DFT results

mBEEF predicts that the (110) surface plane of LuYS3 [Cmcm, orthorhombic] (thickness t = 10.7 Å) (remark: doubtful: it includes the strain energy of another functional's geometry) has a surface energy γ of 0.97 J/m2.
optPBE-vdW predicts that the (110) surface plane of Sc3CP [Cmcm, orthorhombic] (thickness t = 10.0 Å) (remark: doubtful: it includes the strain energy of another functional's geometry) has a surface energy γ of 1.76 J/m2.
BEEF-vdW predicts that the (100) surface plane of Pt4La4Sr [I4/m, tetragonal] (thickness t = 19.1 Å) (remark: doubtful: it includes the strain energy of another functional's geometry) has a surface energy γ of 0.67 J/m2.
bond-order (force field) predicts that the (010) surface plane of ordered Cd0.6Zn0.4Te [Cm, monoclinic] (thickness t = 8.9 Å) has a surface energy γ of 0.63 J/m2.
EAM (force field) gives the (311) surface plane of L12 AgPt3 (thickness t = 7.1 Å) a surface energy γ of 2.13 J/m2.
DFT (PBEsol) gives the (010) surface of Sc2Cr2CSi2 [C2/m] (8.6 Å film) a surface energy γ of 2.51 J/m2.
DFT (PBEsol) gives the (010) surface plane of Pd2AsTe [P21/c, monoclinic] (thickness t = 6.4 Å) a surface energy γ of 0.74 J/m2.
rev-vdW-DF2 predicts that the (100) surface plane of GaCuSrN [P4/nmm, tetragonal] (thickness t = 15.0 Å) (remark: doubtful: it includes the strain energy of another functional's geometry) has a surface energy γ of 1.12 J/m2.
MACE-MPA-0 (machine-learned potential) gives the (101) surface plane of InRu4Sc5 [P4/mmm, tetragonal] (thickness t = 12.6 Å) a surface energy γ of 1.87 J/m2.
PET-OMat-S (machine-learned potential) gives the (0001) surface plane of Al2YbGe2 [P-3m1, trigonal] (thickness t = 13.5 Å) a surface energy γ of 0.82 J/m2.
r2SCAN meta-GGA gives the (100) surface of SrMg2PtGa [I4mm] (6.6 Å film) a surface energy γ of 0.93 J/m2.
r2SCAN meta-GGA predicts that the (001) surface plane of Pt3RhNb [Cmcm, orthorhombic] (thickness t = 7.7 Å) has a surface energy γ of 2.46 J/m2.
DFT-LDA gives the (100) surface of Ba3Pd4Zn4 [I-43m] (7.9 Å film) (remark: doubtful: it includes the strain energy of another functional's geometry) a surface energy γ of 0.96 J/m2.
r2SCAN meta-GGA gives the (010) surface plane of VNbHf2N4 [Cm, monoclinic] (thickness t = 7.8 Å) a surface energy γ of 2.70 J/m2.
r2SCAN meta-GGA gives the (10-10) surface plane of V2Nb4C3 [P31m, trigonal] (thickness t = 4.6 Å) a surface energy γ of 3.14 J/m2.
PET-MAD-S 1.6 (machine-learned potential) gives the (010) surface of KLiBr2 [Cmcm] (14.5 Å film) a surface energy γ of 0.24 J/m2.
DFT (PBEsol) predicts that the (110) surface of rock-salt SnSe [Fm-3m] (10.5 Å film) has a surface energy γ of 0.45 J/m2.
DFT-LDA predicts that the (11-20) surface of Mg2Cd3Se3Te2 [R3m] (8.8 Å film) (remark: doubtful: it includes the strain energy of another functional's geometry) has a surface energy γ of 0.39 J/m2.
PET-OMAD-S (machine-learned potential) predicts that the (110) surface plane of AgNaC2 [P4/mmm, tetragonal] (thickness t = 15.8 Å) has a surface energy γ of 0.16 J/m2.
N12 gives the (010) surface of Cd4ZnTe5 [Cm] (6.8 Å film) (remark: doubtful: it includes the strain energy of another functional's geometry) a surface energy γ of 0.19 J/m2.
HSEsol predicts that the (110) surface plane of CdLiBO3 [P-1, triclinic] (thickness t = 4.4 Å) (remark: doubtful: it includes the strain energy of another functional's geometry) has a surface energy γ of 0.81 J/m2.
DFT (PBEsol) predicts that the (010) surface plane of Bi2Rh2Sr [P21/m, monoclinic] (thickness t = 9.5 Å) (remark: doubtful: the cells may differ in a second way, such as a distortion that only some of them made, so their differences needn't come from the stated change) has a surface energy γ of 0.76 J/m2.
r²SCAN+SOC gives the (001) surface plane of Cu4Au4Ge [I4/mmm, tetragonal] (thickness t = 5.7 Å) (remark: doubtful: it includes the strain energy of another functional's geometry) a surface energy γ of 1.11 J/m2.
HSE06 hybrid DFT gives the (100) surface of LaYSbO2 [I4mm] (5.9 Å film) (remark: doubtful: it includes the strain energy of another functional's geometry) a surface energy γ of 0.86 J/m2.